[rev-vdW-DF2] CH3NCHC(CH2)OH on Ni-terminated δ-Ni2Si(100), indexed with b < a < c: shortest C-Ni distance (adsorbate C, surface Ni) = 2.04 Å, shortest N-Ni distance (adsorbate N, surface Ni) = 1.97 Å, longest intra-adsorbate C-C bond length = 1.47 Å, C-O bond length of the adsorbed species = 1.34 Å, maximum C–N bond distance in the adsorbate = 1.46 Å
[rev-vdW-DF2] CH2 on the (111) surface of nickel: shortest C-Ni distance (adsorbate C, surface Ni) = 1.90 Å, shortest H-Ni distance (adsorbate H, surface Ni) = 1.74 Å, maximum C–H bond distance in the adsorbate = 1.17 Å
[rev-vdW-DF2] CH3N(CH)CH2CH2N(CH3)CH3(ads) on NiAl(110) with Al/Ni termination: shortest C-Ni distance (adsorbate C, surface Ni) = 2.01 Å, shortest C-Al distance (adsorbate C, surface Al) = 2.01 Å, shortest N-Al distance (adsorbate N, surface Al) = 2.04 Å, maximum C–N bond distance in the adsorbate = 1.51 Å, C–C bond distance in the adsorbate = 1.53 Å
[rev-vdW-DF2] acac adsorbed on Ni/Si-terminated NiSi(010) (axes b < a < c), acac: acetylacetonate: shortest C-Ni distance (adsorbate C, surface Ni) = 2.18 Å, shortest C-Si distance (adsorbate C, surface Si) = 1.99 Å, shortest O-Si distance (adsorbate O, surface Si) = 1.68 Å, longest intra-adsorbate C-C bond length = 1.53 Å, maximum C–O bond distance in the adsorbate = 1.45 Å